DFT results

CdBeSe2 (100) (Pna21, orthorhombic), film 6.7 angstroms in thickness by PBEsol => VBM depth below vacuum 5.9 eV